Q: What does HSE give for the (C_i + B_Si) complex in diamond cubic Si (charge 0, spin 1/2, about C2v symmetry, nucleus: Si with 1 B at 2.04 Å and 3 Si at 2.34 to 2.39 Å, 2.97 Å from the atom with the most spin, mean of 2 alike)?
A: The net spin on the atom (in its Voronoi cell) is 0.060 electrons, the net s spin on the atom (in its PAW sphere) is 0.014 electrons and the net p spin on the atom (in its PAW sphere) is 0.025 electrons.

Task: estimate the ωB97M-V//PBE0-D3(BJ) result for the gas-phase reaction Mg(iPr-amd)2 + H2O → Mg(OH)(iPr-amd) + HiPr-amd (iPr-amd: N,N'-diisopropylacetamidinato) (remark: not checked against measurements).
Answer: reaction enthalpy at 298 K 57.0 kJ/mol, Gibbs energy of reaction at 298 K and 1 bar 37 kJ/mol, Gibbs energy of reaction at 500 K and 1 bar 22 kJ/mol and Gibbs energy of reaction at 700 K and 1 bar 5 kJ/mol

Task: estimate the r²SCAN-D4//PBE0-D3(BJ) result for the gas-phase reaction BiI → Bi + I (remark: not checked against measurements; spin-orbit coupling is treated only roughly).
Answer: bond dissociation enthalpy at 298 K 204.5 kJ/mol

Task: estimate the r²SCAN+rVV10 result for PCl3 adsorbate on a bare m-ZrO2(-111) slab (associative (non-dissociative) adsorption at 0.75 nm⁻²) (remark: at best metastable, as a reacted form is lower in r2SCAN+rVV10).
Answer: net Bader charge on the adsorbate 0.01 e and vacuum level shift on adsorption 1.37 eV

Q: What does LDA give for rutile-type TiO2 with 2 substitutional La on the Ti sublattice and 1 vacancy on the O sublattice per 16-formula-unit cell (energetically most favorable arrangement found, stress-free (P1), referred to the ideal rutile cell with a ≤ b) (remark: not checked against measurements; the rutile cell is partly reconstructed; the rutile cell can't hold a distortion that may lower it; the cell is polar, so this may be a frozen ferroelectric's response; undoped rutile TiO2 comes out much too soft; includes local shifts around the defects)?
A: The ionic polarization from formal charges is 13.4 μC/cm².

Q: What does PBE0-D3(BJ)//ωB97X-D3(BJ) give for the gas-phase dissociative ionization e⁻ + AlMe2Cl → AlMe2 + Cl⁺ + 2 e⁻ (remark: not checked against measurements)?
A: The thermochemical threshold energy at 0 K is 18.12 eV.

Task: estimate the optB86b-vdW on r²SCAN geometries result for Y on Ni's site in NiSi (Pnma) (rich limits set by the pure elements or spontaneous vacancies, ignoring other compounds) (remark: not checked against measurements).
Answer: solution energy (Ni-rich, Y from bulk Y) 3.26 eV and solution energy (Si-rich, Y from bulk Y) 2.28 eV

Task: estimate the PBE0-D3(BJ) on r²SCAN+rVV10 geometries result for the reaction C=C + HF → C(F)-CH of one molecule with one C=C bond in hydrogenated amorphous carbon with 36 atomic percent hydrogen (simulated as C96H54) (minimum over the sampled bonds of this type) (remark: barely checked against measurements; the glass is a bond-switching model; probably about 0.2 eV too low, to judge by coupled cluster on molecules).
Answer: transition-state energy (relative to the free gas and the empty glass) 0.81 eV

Task: estimate the rev-vdW-DF2//r²SCAN+rVV10 result for the reaction F(g) → F(surface) on initially bare Cu(110), after adsorbing 5.6 F per nm² (0.72 nm² cell) (remark: r2SCAN+rVV10 missed its lab check).
Answer: mean reaction energy (from zero up to this coverage) -4.28 eV

Q: What does RPBE//rev-vdW-DF2 give for SiH2N(CH3)2 adsorbed on Si-terminated MnP-type RhSi(011) (axes b < a < c) (remark: the same calculation in rev-vdW-DF2 missed its lab check)?
A: The formation energy (against CH4(g), NH3(g), SiH4(g) and H2(g)) is 0.90 eV.

Task: estimate the transition-state theory on optB88-vdW//r²SCAN+rVV10 result for bis(ethylcyclopentadienyl)ruthenium adsorbed on a full inhibitor layer of benzoic acid (bound by PhCOOH + NH2* → C7H5O2* + NH3; 4.3 per nm²) on a-Si3N4 with 4.3 NH2/nm² and 4.3 NH/nm² (supercell area 1.16 nm², p_gas = 10 Pa) (remark: not checked against measurements; one patch of a glass that a learned potential made; the slab has a lower form; with estimated vibrations).
Answer: log10 of the equilibrium fractional coverage by the intact molecule, ignoring reactions (250 °C) -6.3

Task: estimate the HSE result for Au_W in 2H-WSe2 (remark: a charge may not be stable).
Answer: lowest stable charge -2 e

Task: estimate the LAK on r²SCAN geometries result for an O atom (neighbours Ga at 1.82 Å (which has 4 O), Zn at 2.09 Å (5 O), In at 2.15 Å (4 O); 3.84 Å from the defect) at interstitial H (charge -1; as H on metal; nearest metals In at 1.9 Å, In at 2.1 Å, Ga at 3.1 Å, Zn at 3.3 Å and Zn at 3.5 Å) in reduced-density amorphous InGaZnO4 (ρ = 5.24 g cm⁻³) (remark: such values missed their lab check; a learned potential made the glass; usually not the lowest form at this charge).
Answer: quadrupole coupling C_Q of ¹⁷O 3.69 MHz and field-gradient asymmetry η 0.75

Q: What does r²SCAN on HSE06 geometries give for Ni_Si in 4H-SiC (4H polytype, charge -1, spin 3/2, on the hexagonal site of Si, about C3v symmetry, nucleus: C with 3 Si at 1.85 Å and 1 Ni at 1.98 Å, 1.98 Å from the atom with the most spin, mean of 3 alike)?
A: The net spin on the atom (in its Voronoi cell) is 0.230 electrons.

Task: estimate the scalar-relativistic LDA result for the F + Zr system (two neutral atoms in free space) (lowest-lying state found, unrestricted orbitals) (remark: unlike r2SCAN's).
Answer: net number of unpaired spins (0.7 Å apart) 1, net number of unpaired spins (1.2 Å apart) 1, net number of unpaired spins (1.5 Å apart) 1 and net number of unpaired spins (1.6 Å apart) 1

Q: What does ωB97M-V/C-PCM//B3LYP-D4 give for the aqueous cleavage of the Si-N bond of Si(NH2)3-NHSiH3 (a cluster model of silicon nitride) by water (helped by HF) (3 further explicit waters, etchant at 1 mol/L, associative path) (remark: this method missed its lab check; in ωB97M-V/SMD it lies below a neighboring minimum, so is no barrier from that side)?
A: The Gibbs energy of the second transition state relative to the separated reactants (2 H transfers, 25 °C) is 22.9 kJ/mol.

Task: estimate the rev-vdW-DF2 result for Ta-doped stepped Ir(211) (one dopant atom on the Ir site 4.6 Å below the surface) (remark: this method missed its lab check on pure metals).
Answer: substitution energy (Ta taken from solid Ta, Ir returned to solid Ir) -2.00 eV

Q: What does HSE06 ΔSCF on r²SCAN+rVV10 geometries give for a Hf atom (in C13H17HfO; bonded to O and 10 C, and to O of the surface) of the adsorbed product of the step O-H* + Hf(MeCp)2Me(OMe) → O-Hf(MeCp)2(OMe)* + CH4 on hydroxylated monoclinic HfO2(-111), with 2.3 terminal OH and 2.3 bridging OH per nm² (coverage 0.76 per nm²) (remark: its lab check passed, but had no case like this; its calibration, in a metal, may not carry over; the product may have lower forms; less sure for a transition metal in a compound)?
A: The core-level Hf 4f7/2 binding energy (from the vacuum level of the adsorbate-free surface, calibrated to one measured line) is 21.33 eV.

Q: What does harmonic transition-state theory on rev-vdW-DF2 give for H atom transfer from adsorbed NH3 to the Si-terminated NiSi2(111) surface, leaving NH2* (remark: this method missed its lab check on barriers)?
A: The log10 of the forward rate constant in s⁻¹ (200 °C) is 4.8, the log10 of the forward rate constant in s⁻¹ (300 °C) is 6.1, the log10 of the forward rate constant in s⁻¹ (400 °C) is 6.9, the log10 of the backward rate constant in s⁻¹ (300 °C, per site at unit coverages) is 2.3 and the log10 of the reaction probability per collision from the gas (300 °C) is -3.2.

Q: What does transition-state theory with Eckart tunneling on r²SCAN-D4//ωB97X-D3(BJ) give for the gas-phase formation of RuHCl(CO)3 and SiH3SiH2Cl from RuCl2(CO)3 and Si2H6 via ligand exchange (remark: not checked against measurements; overstated, as the saddle lies below the reactants)?
A: The log10 of the rate constant in cm³ molecule⁻¹ s⁻¹ (100 °C, high-pressure limit) is -10.7, the log10 of the rate constant in cm³ molecule⁻¹ s⁻¹ (200 °C, high-pressure limit) is -11.6, the log10 of the rate constant in cm³ molecule⁻¹ s⁻¹ (300 °C, high-pressure limit) is -12.3 and the log10 of the rate constant in cm³ molecule⁻¹ s⁻¹ (400 °C, high-pressure limit) is -12.7.

Task: estimate the HSE06+rVV10 on r²SCAN+rVV10 geometries result for one Au atom on free-standing monolayer 1H-WS2 with two S vacancies, one in each face and as close as they can be (remark: not checked against measurements).
Answer: barrier to pass through the sheet from where it lands 3.95 eV

Task: estimate the PBE0-D3(BJ)//ωB97X-D3(BJ) result for the metathesis reaction HfCl4(g) + SiH3N(CH3)2(g) → Hf(N(CH3)2)Cl3(g) + SiH3Cl(g) (remark: not checked against measurements; the saddle lies below the separated products).
Answer: activation enthalpy at 298 K (from separated reactants, singlet path) 20.2 kJ/mol

Q: What does PBE0-D3(BJ)//ωB97X-D3(BJ) give for the gas-phase dissociation SiMe2(OH)2 → SiMe(OH)2 + CH3 (remark: not checked against measurements)?
A: The bond dissociation energy at 0 K is 3.90 eV.

Q: What does RPBE give for S substituting for Ti at the coincidence interface of C54 TiSi2(001) with bcc Ta(110) (one solute per 1.18 nm² of interface, 6:15 commensurate surface cells, twist angle 10.7°, in-plane strains of 1.6% and 0.2% in Ta, axes chosen so that a < b < c) (remark: not checked against measurements; an idealized interface, with no sites tried inside the Ta)?
A: The segregation energy from a substitutional site in bulk TiSi2 (negative if bound) (most stable site) is -2.96 eV.